Simulation summary

Calculations on a near-interfacial O vacancy in the Al2O3/GaAs(001) heterostructure (As-terminated substrate) (4.0 Å deep in a-Al2O3 from interface 1 (top As-terminated (001) surface of GaAs), 3-fold Al-coordinated site) with TASK (remark: one site in one model; one charge is only metastable; not converged with the cell's size; the same calculation in HSE06 missed its lab check) yield a +1/0 CTL relative to the GaAs VBM of -0.36 eV.

With DFT-r2SCAN, we obtain for an As vacancy near the interface of pseudomorphic Al0.25Ga0.75As on GaAs(001) (6.4 Å into the GaAs from interface 1, site bonded to 4 Ga) (remark: one site in one model; a metastable level in HSE06; the defect moves or rebonds away from this site; not converged with the cell's size; the same calculation in HSE06 missed its lab check) a -1/-2 CTL relative to the GaAs VBM of 0.74 eV and a -2/-3 CTL relative to the GaAs VBM of 0.50 eV.

With DFT-HSE06, we obtain for a near-interfacial As vacancy in the HfO2/GaAs(001) heterostructure (Ga-terminated substrate) (1.8 Å into the GaAs from interface 1, the upper cation-terminated (001) face of GaAs against HfO2, site bonded to 4 Ga) (remark: one site in one model; the defect moves or rebonds away from this site; not converged with the cell's size; this method missed its lab check) a -1/-3 CTL relative to the GaAs VBM of 1.11 eV, an EC − Et (-1/-3, GaAs) of 0.14 eV, a (-1/-3) charge transition level above the VBM of amorphous HfO2 of 3.29 eV and a thermodynamic transition level (-1/-3), energy below the conduction band minimum of amorphous HfO2 of 2.27 eV.